Relaxed structures from a DFT study of the reaction O-H* + SiH3Me → O-SiH2Me* + H2 (first ligand exchange) on hydroxylated monoclinic HfO2(-111), with 2.3 terminal OH and 2.3 bridging OH per nm²

They can include metastable forms, forms that only their symmetry keeps from distorting, and reference structures, such as a clean host or a free molecule. Many lattices were held, and may come from another functional. Learned potentials proposed many of the starting structures, and made any amorphous part.

A slab (1 C, 18 H, 36 Hf, 78 O and 1 Si atoms), relaxed in r2SCAN+rVV10 with the first 45 atoms held:
134
Lattice="11.8704 0 0 -4.9449 11.0328 0 0 0 30" pbc="T T F"
H 5.751 0.775 6.004
H 0.148 4.439 6
H 6.411 8.122 6.001
O 6.536 0.742 6.556
O 0.933 4.409 6.553
O 7.196 8.091 6.554
H 7.313 2.317 6.789
H 1.708 5.995 6.787
H -3.897 9.674 6.787
O 7.827 3.063 7.194
O 2.221 6.74 7.193
O -3.384 10.418 7.194
O 10.59 0.437 7.717
O 4.985 4.115 7.717
O -0.62 7.793 7.717
O 4.18 0.523 7.891
O -1.425 4.201 7.891
O 4.84 7.878 7.891
O 1.743 1.992 8.309
Hf 9.5 2.307 8.263
O 8.008 5.67 8.308
Hf 3.895 5.984 8.263
O 2.403 9.348 8.307
Hf -1.71 9.662 8.263
Hf 6.26 0.164 8.485
O 8.253 0.694 8.528
Hf 3.756 2.563 8.468
Hf 0.655 3.841 8.484
O 2.648 4.372 8.528
Hf -1.849 6.241 8.467
Hf 6.92 7.519 8.484
O -2.957 8.05 8.527
Hf 4.416 9.918 8.467
Hf 0.508 0.409 8.787
Hf 6.774 4.087 8.787
Hf 1.168 7.764 8.787
O 5.817 2.115 9.188
O 0.213 5.793 9.187
O 6.478 9.47 9.187
O -0.555 2.245 9.378
O 5.71 5.923 9.378
O 0.105 9.6 9.378
O 8.502 3.201 9.729
O 2.897 6.879 9.728
O -2.708 10.556 9.728
O 3.699 2.767 10.435
O -1.906 6.445 10.436
O 4.36 10.123 10.435
O 6.611 0.149 10.781
O 1.004 3.83 10.787
O 7.273 7.505 10.786
O 0.206 0.298 10.939
O 6.47 3.975 10.938
O 0.867 7.653 10.939
Hf 5.491 1.978 11.293
Hf -0.119 5.659 11.3
Hf 6.153 9.334 11.294
Hf -0.271 2.28 11.548
Hf 5.996 5.957 11.539
Hf 0.392 9.633 11.542
O 4.224 0.413 11.613
O -1.383 4.089 11.615
O 4.884 7.769 11.612
O 9.623 1.682 11.676
O 4.016 5.361 11.674
O -1.585 9.038 11.678
Hf -2.7 10.849 11.75
Hf 8.511 3.492 11.754
Hf 2.906 7.173 11.751
Hf 8.359 0.117 11.984
Hf 2.753 3.795 11.983
Hf -2.845 7.47 11.992
O 1.765 1.798 12.349
O 8.029 5.472 12.353
O 2.429 9.153 12.352
O 7.234 1.946 12.503
O 1.63 5.627 12.509
O -3.973 9.305 12.505
O 4.546 3.008 12.842
O 5.208 10.363 12.843
O -1.059 6.679 12.853
O -0.285 2.537 13.583
O 5.975 6.213 13.571
O 0.386 9.898 13.572
O 8.8 3.515 13.92
O 3.197 7.206 13.916
O -2.411 10.883 13.915
O 2.423 3.657 14.082
O -3.185 7.338 14.084
O 3.088 11.015 14.083
Hf 1.468 1.68 14.499
Hf 7.719 5.357 14.498
Hf 2.127 9.041 14.504
O 5.592 1.396 14.737
O 6.248 8.75 14.74
Hf 7.588 1.928 14.798
Hf 4.488 3.21 14.806
O -0.016 5.069 14.759
Hf 1.978 5.61 14.787
Hf -1.123 6.894 14.837
Hf -3.625 9.284 14.794
Hf 5.15 10.568 14.809
O 0.239 0.091 14.996
O 6.499 3.77 14.999
Hf 5 7.149 15.034
O 0.903 7.453 14.973
Hf -0.602 10.827 15.03
Hf -1.264 3.469 15.059
O 9.66 1.568 15.417
O 4.043 5.248 15.405
O -1.554 8.935 15.396
O -2.373 5.334 15.542
O 3.263 1.661 15.568
O 3.919 9.017 15.574
O 0.444 2.691 16.084
O 6.675 6.391 16.09
O 1.074 10.07 16.094
H 0.954 3.436 16.491
H 7.196 7.143 16.487
H 1.591 10.824 16.492
O 7.299 1.335 16.727
O 1.698 5.044 16.744
O 7.967 8.675 16.722
H -0.578 6.698 17.075
H 2.518 4.996 17.246
H 8.097 1.291 17.262
H -3.105 8.618 17.254
H -0.953 4.313 17.531
Si -0.915 5.679 18.117
H -2.295 6.003 18.558
H 1.109 6.495 19.269
C 0.309 5.796 19.522
H 0.767 4.822 19.706
H -0.171 6.133 20.443

A slab (1 C, 18 H, 36 Hf, 78 O and 1 Si atoms), relaxed in r2SCAN+rVV10 with the first 45 atoms held:
134
Lattice="11.8704 0 0 -4.9449 11.0328 0 0 0 30" pbc="T T F"
H 5.751 0.775 6.004
H 0.148 4.439 6
H 6.411 8.122 6.001
O 6.536 0.742 6.556
O 0.933 4.409 6.553
O 7.196 8.091 6.554
H 7.313 2.317 6.789
H 1.708 5.995 6.787
H -3.897 9.674 6.787
O 7.827 3.063 7.194
O 2.221 6.74 7.193
O -3.384 10.418 7.194
O 10.59 0.437 7.717
O 4.985 4.115 7.717
O -0.62 7.793 7.717
O 4.18 0.523 7.891
O -1.425 4.201 7.891
O 4.84 7.878 7.891
O 1.743 1.992 8.309
Hf 9.5 2.307 8.263
O 8.008 5.67 8.308
Hf 3.895 5.984 8.263
O 2.403 9.348 8.307
Hf -1.71 9.662 8.263
Hf 6.26 0.164 8.485
O 8.253 0.694 8.528
Hf 3.756 2.563 8.468
Hf 0.655 3.841 8.484
O 2.648 4.372 8.528
Hf -1.849 6.241 8.467
Hf 6.92 7.519 8.484
O -2.957 8.05 8.527
Hf 4.416 9.918 8.467
Hf 0.508 0.409 8.787
Hf 6.774 4.087 8.787
Hf 1.168 7.764 8.787
O 5.817 2.116 9.188
O 0.213 5.793 9.187
O 6.478 9.47 9.187
O -0.556 2.245 9.378
O 5.71 5.923 9.378
O 0.104 9.6 9.378
O 8.502 3.201 9.728
O 2.897 6.879 9.728
O -2.708 10.556 9.728
O 3.7 2.767 10.436
O -1.906 6.445 10.435
O 4.36 10.123 10.436
O 6.613 0.15 10.785
O 1.006 3.827 10.782
O 7.27 7.507 10.786
O 0.207 0.298 10.939
O 6.471 3.976 10.939
O 0.865 7.653 10.937
Hf 5.492 1.978 11.294
Hf -0.115 5.656 11.293
Hf 6.146 9.337 11.301
Hf -0.269 2.278 11.542
Hf 5.995 5.958 11.547
Hf 0.391 9.635 11.539
O 4.223 0.413 11.61
O -1.382 4.091 11.612
O 4.883 7.767 11.615
O 9.625 1.684 11.678
Hf 8.51 3.495 11.75
O 4.018 5.359 11.676
O -1.588 9.039 11.674
Hf 2.906 7.169 11.753
Hf -2.7 10.85 11.751
Hf 8.366 0.115 11.992
Hf 2.754 3.794 11.984
Hf -2.853 7.474 11.983
O 8.031 5.476 12.349
O 1.768 1.798 12.352
O 2.424 9.149 12.352
O 7.237 1.949 12.506
O 1.629 5.625 12.503
O -3.975 9.304 12.508
O 4.547 3.006 12.844
O -1.059 6.686 12.842
O 5.206 10.357 12.854
O -0.275 2.546 13.571
O 5.981 6.215 13.582
O 0.373 9.893 13.57
O 8.8 3.53 13.914
O 3.195 7.194 13.919
O -2.408 10.883 13.916
O 2.428 3.66 14.083
O -3.182 7.336 14.082
O 3.081 11.014 14.086
Hf 1.466 1.686 14.505
Hf 7.733 5.36 14.5
Hf 2.116 9.036 14.496
O 5.589 1.395 14.743
O -0.012 5.076 14.738
Hf 7.586 1.931 14.789
Hf 4.49 3.212 14.809
Hf 1.982 5.607 14.797
Hf -1.117 6.89 14.807
O 6.246 8.748 14.76
Hf -3.628 9.288 14.79
Hf 5.143 10.571 14.839
O 0.241 0.099 14.972
Hf -1.262 3.473 15.03
O 6.504 3.77 14.995
O 0.896 7.45 15.001
Hf -0.606 10.826 15.033
Hf 5.001 7.145 15.057
O 9.655 1.581 15.397
O 4.055 5.246 15.415
O -1.558 8.927 15.403
O 3.89 9.009 15.55
O 3.259 1.662 15.572
O -2.342 5.339 15.567
O 0.413 2.716 16.093
O 6.707 6.372 16.084
O 1.074 10.073 16.094
H 0.93 3.47 16.492
H 7.216 7.117 16.495
H 1.59 10.84 16.473
O 7.309 1.319 16.719
O 1.694 5.016 16.728
O -3.908 8.721 16.738
H 5.651 10.395 17.099
H 8.117 1.264 17.239
H 2.494 4.965 17.261
H -3.105 8.687 17.266
H 5.347 8.007 17.586
H 2.851 9.618 18.119
Si 5.316 9.382 18.151
C 3.637 9.742 18.867
H 6.373 9.503 19.181
H 3.581 10.76 19.264
H 3.431 9.056 19.694

A slab (1 C, 16 H, 36 Hf, 78 O and 1 Si atoms), relaxed in r2SCAN+rVV10 with the first 45 atoms held:
132
Lattice="11.8704 0 0 -4.9449 11.0328 0 0 0 30" pbc="T T F"
H 5.751 0.775 6.004
H 0.148 4.439 6
H 6.411 8.122 6.001
O 6.536 0.742 6.556
O 0.933 4.409 6.553
O 7.196 8.091 6.554
H 7.313 2.317 6.789
H 1.708 5.995 6.787
H -3.897 9.674 6.787
O 7.827 3.063 7.194
O 2.221 6.74 7.193
O -3.384 10.418 7.194
O 10.59 0.437 7.717
O 4.985 4.115 7.717
O -0.62 7.793 7.717
O 4.18 0.523 7.891
O -1.425 4.201 7.891
O 4.84 7.878 7.891
O 1.743 1.992 8.309
Hf 9.5 2.307 8.263
O 8.008 5.67 8.308
Hf 3.895 5.984 8.263
O 2.403 9.348 8.307
Hf -1.71 9.662 8.263
Hf 6.26 0.164 8.485
O 8.253 0.694 8.528
Hf 3.756 2.563 8.468
Hf 0.655 3.841 8.484
O 2.648 4.372 8.528
Hf -1.849 6.241 8.467
Hf 6.92 7.519 8.484
O -2.957 8.05 8.527
Hf 4.416 9.918 8.467
Hf 0.508 0.409 8.787
Hf 6.774 4.087 8.787
Hf 1.168 7.764 8.787
O 5.817 2.115 9.188
O 0.213 5.793 9.187
O 6.478 9.47 9.187
O -0.555 2.245 9.378
O 5.71 5.923 9.378
O 0.105 9.6 9.378
O 8.502 3.201 9.729
O 2.897 6.879 9.728
O -2.708 10.556 9.728
O 3.703 2.77 10.435
O -1.906 6.454 10.436
O 4.359 10.123 10.437
O 6.616 0.15 10.786
O 1.006 3.831 10.78
O 7.271 7.508 10.79
O 0.206 0.298 10.94
O 6.474 3.975 10.94
O 0.864 7.654 10.938
Hf 5.495 1.977 11.295
Hf -0.117 5.658 11.293
Hf 6.145 9.339 11.305
Hf -0.269 2.281 11.539
Hf 5.997 5.957 11.543
Hf 0.392 9.636 11.543
O 4.224 0.414 11.605
O -1.385 4.092 11.601
O 4.884 7.765 11.619
O 9.627 1.681 11.684
Hf 8.511 3.491 11.75
O 4.019 5.362 11.675
O -1.587 9.039 11.682
Hf -2.698 10.853 11.748
Hf 2.903 7.172 11.751
Hf 8.367 0.11 11.999
Hf 2.755 3.798 11.979
Hf -2.853 7.474 11.991
O 1.77 1.803 12.341
O 8.036 5.474 12.352
O 2.425 9.15 12.355
O 7.238 1.945 12.511
O 1.627 5.626 12.501
O -3.97 9.309 12.51
O 4.549 3.006 12.844
O -1.069 6.678 12.848
O 5.198 10.344 12.858
O -0.269 2.573 13.563
O 5.989 6.205 13.578
O 0.385 9.909 13.572
O 8.799 3.533 13.915
O 3.191 7.194 13.909
O -2.399 10.898 13.911
O 2.431 3.664 14.077
O -3.2 7.334 14.103
O 3.086 11.009 14.099
Hf 1.472 1.7 14.488
Hf 7.739 5.353 14.496
Hf 2.12 9.037 14.506
O 5.591 1.398 14.748
Hf 7.588 1.929 14.8
Hf 4.492 3.214 14.809
O -0.012 5.075 14.751
Hf 1.982 5.606 14.797
Hf -1.118 6.89 14.813
O 6.257 8.743 14.756
Hf -3.606 9.312 14.776
O 0.233 0.121 14.901
Hf 5.143 10.566 14.853
Hf -1.262 3.474 15.033
O 6.507 3.772 15.003
Hf 4.992 7.153 15.021
O 0.898 7.449 14.997
Hf -0.601 10.827 15.041
O -1.553 8.912 15.347
O 9.66 1.585 15.395
O 4.056 5.252 15.404
O 3.258 1.667 15.572
O -2.35 5.336 15.575
O 3.903 8.985 15.561
O 0.419 2.713 16.091
O 6.674 6.375 16.111
O 1.071 10.067 16.095
H 0.936 3.472 16.484
H 1.592 10.818 16.496
H 7.199 7.04 16.585
O 7.312 1.317 16.725
O 1.702 4.993 16.723
O -3.879 9.171 16.782
H 5.71 10.38 17.035
H 8.108 1.266 17.263
H 2.495 4.95 17.266
Si 6.941 9.876 17.786
H 0.988 1.087 17.969
C 0.702 0.307 18.681
H 6.36 8.865 18.711
H 1.581 0.022 19.266
H -0.04 0.731 19.364

A slab (1 C, 16 H, 36 Hf, 78 O and 1 Si atoms), relaxed in r2SCAN+rVV10 with the first 45 atoms held:
132
Lattice="11.8704 0 0 -4.9449 11.0328 0 0 0 30" pbc="T T F"
H 5.751 0.775 6.004
H 0.148 4.439 6
H 6.411 8.122 6.001
O 6.536 0.742 6.556
O 0.933 4.409 6.553
O 7.196 8.091 6.554
H 7.313 2.317 6.789
H 1.708 5.995 6.787
H -3.897 9.674 6.787
O 7.827 3.063 7.194
O 2.221 6.74 7.193
O -3.384 10.418 7.194
O 10.59 0.437 7.717
O 4.985 4.115 7.717
O -0.62 7.793 7.717
O 4.18 0.523 7.891
O -1.425 4.201 7.891
O 4.84 7.878 7.891
O 1.743 1.992 8.309
Hf 9.5 2.307 8.263
O 8.008 5.67 8.308
Hf 3.895 5.984 8.263
O 2.403 9.348 8.307
Hf -1.71 9.662 8.263
Hf 6.26 0.164 8.485
O 8.253 0.694 8.528
Hf 3.756 2.563 8.468
Hf 0.655 3.841 8.484
O 2.648 4.372 8.528
Hf -1.849 6.241 8.467
Hf 6.92 7.519 8.484
O -2.957 8.05 8.527
Hf 4.416 9.918 8.467
Hf 0.508 0.409 8.787
Hf 6.774 4.087 8.787
Hf 1.168 7.764 8.787
O 5.817 2.115 9.188
O 0.213 5.793 9.187
O 6.478 9.47 9.187
O -0.555 2.245 9.378
O 5.71 5.923 9.378
O 0.105 9.6 9.378
O 8.502 3.201 9.729
O 2.897 6.879 9.728
O -2.708 10.556 9.728
O 3.702 2.771 10.434
O -1.907 6.45 10.434
O 4.362 10.123 10.436
O 6.612 0.15 10.786
O 1.007 3.83 10.78
O 7.274 7.507 10.787
O 0.207 0.297 10.94
O 6.471 3.975 10.937
O 0.864 7.656 10.941
Hf 5.492 1.979 11.293
Hf -0.114 5.655 11.289
Hf 6.151 9.334 11.291
Hf -0.268 2.28 11.541
Hf 5.996 5.956 11.544
O 4.221 0.415 11.603
O -1.384 4.088 11.602
O 4.886 7.767 11.612
Hf 0.389 9.639 11.562
O 9.627 1.676 11.684
O 4.021 5.364 11.68
O -1.588 9.039 11.693
Hf 8.511 3.489 11.75
Hf 2.903 7.176 11.751
Hf -2.696 10.856 11.751
Hf 8.357 0.113 11.988
Hf 2.755 3.8 11.98
Hf -2.851 7.469 11.991
O 1.769 1.804 12.345
O 8.03 5.468 12.35
O 2.429 9.152 12.352
O 7.235 1.947 12.507
O 1.63 5.632 12.498
O -3.973 9.308 12.509
O 4.551 3.008 12.84
O -1.071 6.665 12.838
O 5.204 10.336 12.85
O -0.275 2.555 13.567
O 5.992 6.226 13.582
O 0.401 9.938 13.585
O 8.801 3.524 13.916
O 3.201 7.206 13.915
O -2.404 10.91 13.928
O 2.431 3.674 14.072
O -3.21 7.318 14.094
O 3.092 11.018 14.085
Hf 1.469 1.702 14.499
Hf 7.742 5.353 14.497
Hf 2.117 9.047 14.505
O -0.004 5.062 14.741
O 5.591 1.402 14.763
Hf 7.588 1.927 14.803
Hf 4.494 3.224 14.804
Hf 1.986 5.61 14.799
Hf -1.111 6.871 14.798
O 6.277 8.754 14.823
Hf -3.605 9.307 14.763
Hf 5.154 10.571 14.812
O 0.232 0.114 14.939
Hf -1.26 3.467 15.038
O 6.508 3.776 15.001
Hf 4.995 7.154 15.034
O 0.906 7.446 14.991
Hf -0.612 10.848 15.091
O -1.512 8.882 15.223
O 9.663 1.571 15.404
O 4.061 5.262 15.411
O 3.26 1.702 15.557
O -2.347 5.323 15.576
O 3.92 9.015 15.564
O 0.417 2.714 16.095
O 6.682 6.374 16.117
O 1.09 10.059 16.102
H 0.933 3.467 16.495
H 1.603 10.807 16.514
H 7.201 7.06 16.569
O 7.314 1.326 16.731
O 1.699 5.013 16.726
O -3.637 9.068 16.782
H -1.532 10.549 17.17
H 8.109 1.29 17.272
H 2.489 4.967 17.273
H -0.279 8.036 17.487
H -1.715 6.996 17.739
Si -2.356 9.378 17.731
C -1.22 7.93 18.038
H -2.833 9.944 19.019
H -0.973 7.826 19.098

A slab (1 C, 16 H, 36 Hf, 78 O and 1 Si atoms), relaxed in r2SCAN+rVV10 with the first 45 atoms held:
132
Lattice="11.8704 0 0 -4.9449 11.0328 0 0 0 30" pbc="T T F"
H 5.751 0.775 6.004
H 0.148 4.439 6
H 6.411 8.122 6.001
O 6.536 0.742 6.556
O 0.933 4.409 6.553
O 7.196 8.091 6.554
H 7.313 2.317 6.789
H 1.708 5.995 6.787
H -3.897 9.674 6.787
O 7.827 3.063 7.194
O 2.221 6.74 7.193
O -3.384 10.418 7.194
O 10.59 0.437 7.717
O 4.985 4.115 7.717
O -0.62 7.793 7.717
O 4.18 0.523 7.891
O -1.425 4.201 7.891
O 4.84 7.878 7.891
O 1.743 1.992 8.309
Hf 9.5 2.307 8.263
O 8.008 5.67 8.308
Hf 3.895 5.984 8.263
O 2.403 9.348 8.307
Hf -1.71 9.662 8.263
Hf 6.26 0.164 8.485
O 8.253 0.694 8.528
Hf 3.756 2.563 8.468
Hf 0.655 3.841 8.484
O 2.648 4.372 8.528
Hf -1.849 6.241 8.467
Hf 6.92 7.519 8.484
O -2.957 8.05 8.527
Hf 4.416 9.918 8.467
Hf 0.508 0.409 8.787
Hf 6.774 4.087 8.787
Hf 1.168 7.764 8.787
O 5.817 2.115 9.188
O 0.213 5.793 9.187
O 6.478 9.47 9.187
O -0.555 2.245 9.378
O 5.71 5.923 9.378
O 0.105 9.6 9.378
O 8.502 3.201 9.729
O 2.897 6.879 9.728
O -2.708 10.556 9.728
O 3.703 2.77 10.435
O -1.905 6.455 10.436
O 4.36 10.124 10.437
O 6.615 0.15 10.786
O 1.006 3.831 10.78
O 7.272 7.508 10.79
O 0.206 0.298 10.941
O 6.474 3.975 10.94
O 0.864 7.654 10.938
Hf 5.494 1.977 11.295
Hf -0.117 5.658 11.293
Hf 6.146 9.339 11.304
Hf -0.268 2.281 11.54
Hf 5.997 5.957 11.541
Hf 0.392 9.636 11.544
O 4.224 0.414 11.604
O -1.386 4.092 11.597
O 4.884 7.765 11.617
O 9.628 1.68 11.687
Hf 8.512 3.491 11.749
O 4.019 5.362 11.675
O -1.587 9.039 11.683
Hf -2.699 10.853 11.749
Hf 2.902 7.172 11.75
Hf 8.366 0.109 11.998
Hf 2.755 3.799 11.98
Hf -2.853 7.474 11.992
O 1.771 1.803 12.343
O 8.037 5.475 12.35
O 2.424 9.149 12.355
O 7.239 1.945 12.51
O 1.626 5.627 12.501
O -3.971 9.308 12.512
O 4.549 3.006 12.843
O -1.069 6.677 12.849
O 5.195 10.337 12.858
O -0.266 2.582 13.562
O 5.992 6.208 13.576
O 0.385 9.909 13.573
O 8.801 3.534 13.914
O 3.192 7.195 13.909
O -2.395 10.897 13.912
O 2.433 3.667 14.078
O -3.2 7.335 14.105
O 3.086 11.009 14.099
Hf 1.472 1.702 14.491
Hf 7.742 5.352 14.493
Hf 2.121 9.037 14.507
O 5.593 1.398 14.747
Hf 7.59 1.93 14.797
Hf 4.493 3.214 14.808
O -0.011 5.078 14.756
Hf 1.981 5.607 14.801
Hf -1.118 6.892 14.814
O 6.259 8.743 14.771
Hf -3.605 9.315 14.778
O 0.232 0.122 14.878
Hf 5.143 10.568 14.851
Hf -1.259 3.474 15.034
O 6.508 3.773 15
Hf 4.991 7.151 15.017
O 0.899 7.451 14.997
Hf -0.6 10.829 15.043
O 9.66 1.585 15.388
O 4.06 5.254 15.407
O -1.554 8.913 15.351
O 3.262 1.669 15.568
O -2.349 5.337 15.575
O 3.903 8.985 15.565
O 0.416 2.706 16.09
O 6.675 6.368 16.111
O 1.074 10.069 16.096
H 0.934 3.454 16.496
H 1.594 10.82 16.496
H 7.207 7.035 16.573
O 7.315 1.322 16.724
O 1.707 5.001 16.727
O -3.88 9.191 16.789
H 5.729 10.447 17.021
H 8.113 1.274 17.26
H 2.502 4.958 17.266
Si 6.892 9.824 17.787
H 5.558 7.795 18.326
H -4.432 10.957 18.571
C 6.102 8.558 18.893
H 6.855 8.045 19.498
H 5.389 9.035 19.571

A slab (1 C, 16 H, 36 Hf, 78 O and 1 Si atoms), relaxed in r2SCAN+rVV10 with the first 45 atoms held:
132
Lattice="11.8704 0 0 -4.9449 11.0328 0 0 0 30" pbc="T T F"
H 5.751 0.775 6.004
H 0.148 4.439 6
H 6.411 8.122 6.001
O 6.536 0.742 6.556
O 0.933 4.409 6.553
O 7.196 8.091 6.554
H 7.313 2.317 6.789
H 1.708 5.995 6.787
H -3.897 9.674 6.787
O 7.827 3.063 7.194
O 2.221 6.74 7.193
O -3.384 10.418 7.194
O 10.59 0.437 7.717
O 4.985 4.115 7.717
O -0.62 7.793 7.717
O 4.18 0.523 7.891
O -1.425 4.201 7.891
O 4.84 7.878 7.891
O 1.743 1.992 8.309
Hf 9.5 2.307 8.263
O 8.008 5.67 8.308
Hf 3.895 5.984 8.263
O 2.403 9.348 8.307
Hf -1.71 9.662 8.263
Hf 6.26 0.164 8.485
O 8.253 0.694 8.528
Hf 3.756 2.563 8.468
Hf 0.655 3.841 8.484
O 2.648 4.372 8.528
Hf -1.849 6.241 8.467
Hf 6.92 7.519 8.484
O -2.957 8.05 8.527
Hf 4.416 9.918 8.467
Hf 0.508 0.409 8.787
Hf 6.774 4.087 8.787
Hf 1.168 7.764 8.787
O 5.817 2.116 9.188
O 0.213 5.793 9.187
O 6.478 9.47 9.187
O -0.556 2.245 9.378
O 5.71 5.923 9.378
O 0.104 9.6 9.378
O 8.502 3.201 9.728
O 2.897 6.879 9.728
O -2.708 10.556 9.728
O 3.699 2.765 10.431
O -1.909 6.452 10.437
O 4.362 10.123 10.435
O 6.607 0.145 10.784
O 1.005 3.827 10.78
O 7.28 7.508 10.795
O 0.209 0.293 10.942
O 6.475 3.981 10.937
O 0.864 7.659 10.943
Hf 5.492 1.979 11.289
Hf -0.12 5.659 11.297
Hf 6.151 9.332 11.289
Hf -0.268 2.276 11.536
Hf 5.998 5.963 11.541
O 4.22 0.416 11.62
O -1.383 4.082 11.6
O 4.884 7.77 11.602
Hf 0.389 9.637 11.576
O 9.626 1.672 11.675
Hf 8.512 3.486 11.749
O 4.022 5.37 11.677
Hf 2.901 7.18 11.75
O -1.59 9.038 11.699
Hf -2.693 10.85 11.752
Hf 8.353 0.112 11.983
Hf 2.754 3.806 11.968
Hf -2.834 7.46 12.012
O 1.776 1.796 12.349
O 8.032 5.472 12.363
O 2.429 9.156 12.357
O 7.23 1.942 12.494
O 1.63 5.637 12.495
O -3.977 9.302 12.52
O 4.557 3.024 12.826
O -1.071 6.644 12.853
O 5.199 10.334 12.853
O -0.276 2.534 13.561
O 5.994 6.255 13.578
O 0.384 9.913 13.598
O 8.799 3.489 13.891
O 3.201 7.205 13.912
O -2.406 10.89 13.957
O 2.432 3.688 14.051
O -3.157 7.34 14.135
O 3.086 11.028 14.084
Hf 1.471 1.705 14.497
Hf 7.743 5.354 14.493
Hf 2.089 9.044 14.509
O 0.009 5.028 14.747
O 5.602 1.452 14.755
Hf 7.591 1.94 14.797
Hf 4.499 3.267 14.784
Hf 1.995 5.608 14.798
O 6.26 8.773 14.834
Hf -3.68 9.327 14.755
Hf 5.119 10.581 14.813
Hf -1.092 6.773 14.866
O 0.213 0.119 14.955
Hf -1.268 3.425 15.039
O 6.515 3.8 14.987
Hf 4.987 7.154 15.038
O 0.914 7.418 15.018
Hf -0.604 10.95 15.103
O -1.382 8.889 15.313
O 9.66 1.562 15.419
O 4.067 5.279 15.416
O 3.266 1.768 15.524
O 9.516 5.221 15.543
O 3.91 9.017 15.561
O 0.424 2.699 16.09
O 6.695 6.389 16.103
O 1.112 10.098 16.086
H 0.94 3.457 16.488
H 1.626 10.827 16.522
H 7.237 7.058 16.558
O 7.315 1.382 16.735
O 1.716 4.969 16.713
O -3.469 8.901 16.726
H -1.518 10.537 16.835
H -1.548 7.251 16.889
Si -1.846 8.837 16.966
H 8.102 1.359 17.287
H 2.497 4.927 17.273
H -0.059 8.984 18.606
C -1.151 8.951 18.685
H -1.483 9.861 19.189
H -1.425 8.071 19.273

A slab (1 C, 16 H, 36 Hf, 78 O and 1 Si atoms), relaxed in r2SCAN+rVV10 with the first 45 atoms held:
132
Lattice="11.8704 0 0 -4.9449 11.0328 0 0 0 30" pbc="T T F"
H 5.751 0.775 6.004
H 0.148 4.439 6
H 6.411 8.122 6.001
O 6.536 0.742 6.556
O 0.933 4.409 6.553
O 7.196 8.091 6.554
H 7.313 2.317 6.789
H 1.708 5.995 6.787
H -3.897 9.674 6.787
O 7.827 3.063 7.194
O 2.221 6.74 7.193
O -3.384 10.418 7.194
O 10.59 0.437 7.717
O 4.985 4.115 7.717
O -0.62 7.793 7.717
O 4.18 0.523 7.891
O -1.425 4.201 7.891
O 4.84 7.878 7.891
O 1.743 1.992 8.309
Hf 9.5 2.307 8.263
O 8.008 5.67 8.308
Hf 3.895 5.984 8.263
O 2.403 9.348 8.307
Hf -1.71 9.662 8.263
Hf 6.26 0.164 8.485
O 8.253 0.694 8.528
Hf 3.756 2.563 8.468
Hf 0.655 3.841 8.484
O 2.648 4.372 8.528
Hf -1.849 6.241 8.467
Hf 6.92 7.519 8.484
O -2.957 8.05 8.527
Hf 4.416 9.918 8.467
Hf 0.508 0.409 8.787
Hf 6.774 4.087 8.787
Hf 1.168 7.764 8.787
O 5.817 2.116 9.188
O 0.213 5.793 9.187
O 6.478 9.47 9.187
O -0.556 2.245 9.378
O 5.71 5.923 9.378
O 0.104 9.6 9.378
O 8.502 3.201 9.728
O 2.897 6.879 9.728
O -2.708 10.556 9.728
O 3.701 2.775 10.434
O -1.904 6.463 10.441
O 4.364 10.124 10.434
O 6.614 0.147 10.779
O 1.004 3.836 10.783
O 7.278 7.505 10.789
O 0.207 0.297 10.941
O 6.474 3.978 10.938
O 0.864 7.653 10.94
Hf 5.49 1.978 11.292
Hf -0.123 5.663 11.303
Hf 6.157 9.33 11.293
Hf -0.267 2.283 11.539
Hf 5.999 5.96 11.539
Hf 0.393 9.635 11.54
O 4.221 0.416 11.604
O -1.386 4.091 11.601
O 4.885 7.767 11.606
O 9.628 1.676 11.685
Hf 8.511 3.488 11.747
O 4.022 5.364 11.682
O -1.582 9.041 11.694
Hf 2.905 7.171 11.751
Hf -2.702 10.852 11.752
Hf 8.359 0.11 11.984
Hf 2.752 3.801 11.983
Hf -2.847 7.476 12.013
O 1.77 1.807 12.342
O 8.038 5.474 12.351
O 2.435 9.145 12.351
O 7.234 1.943 12.498
O 1.628 5.631 12.507
O -3.97 9.302 12.506
O 4.552 3.014 12.84
O 5.201 10.333 12.848
O -1.075 6.67 12.872
O -0.269 2.566 13.563
O 6.004 6.243 13.571
O 0.42 9.941 13.556
O 8.789 3.514 13.902
O 3.203 7.2 13.922
O -2.416 10.914 13.915
O 2.434 3.67 14.081
O -3.203 7.328 14.136
O 3.091 11.014 14.082
Hf 1.468 1.701 14.499
Hf 7.75 5.35 14.482
Hf 2.123 9.043 14.507
O 5.598 1.41 14.729
Hf 7.592 1.927 14.792
Hf 4.493 3.215 14.804
O -0.007 5.072 14.767
Hf 1.979 5.61 14.811
O 6.276 8.743 14.813
Hf -3.607 9.321 14.82
Hf 5.152 10.566 14.808
O 0.221 0.12 14.928
Hf -1.125 6.883 14.855
Hf -1.262 3.464 15.036
O 6.512 3.775 15.032
Hf 4.997 7.158 15.022
O 0.905 7.452 15.001
Hf -0.598 10.841 15.016
O -1.492 8.931 15.257
O 9.659 1.569 15.398
O 4.061 5.255 15.428
O 3.269 1.677 15.565
O -2.355 5.277 15.554
O 3.915 9.018 15.566
O 0.414 2.709 16.095
O 6.637 6.316 16.119
O 1.075 10.083 16.088
H 0.928 3.462 16.498
H 1.591 10.838 16.488
O 7.301 1.338 16.725
O 1.7 5.001 16.735
H 6.423 5.63 16.762
O -3.647 9.195 16.803
H 8.094 1.281 17.267
H 2.491 4.954 17.279
H -1.976 7.265 17.266
Si -2.714 8.433 17.888
H -0.615 9.754 17.981
C -1.447 9.551 18.663
H 8.302 7.822 18.942
H -1.904 10.5 18.96
H -1.02 9.091 19.559
